We ran r2SCAN on monoclinic PdPt$_{7}$Ge$_{2}$ (No. 8) (remark: doubtful) and found that its density of electronic states g(E) within roughly 0.2 eV on either side of the Fermi level is 0.538 states/eV per atom.
We ran PBEsol on Rb3ZnF6 (P-1) (on the lattice of K3ZnF6) and found that its density of electronic states g(E) within roughly 0.2 eV on either side of the Fermi level is 0.771 states/eV per atom.
We ran TM on IrAl3 (Pm-3n) and found that its density of electronic states g(E) within roughly 0.2 eV on either side of the Fermi level is 0.179 states/eV per atom.
When B19 TiPd (Pmma) is calculated with HISS, the density of electronic states g(E) within roughly 0.2 eV on either side of the Fermi level is 0.757 states/eV per atom and the average Fermi velocity is 4.449 10⁵ m/s.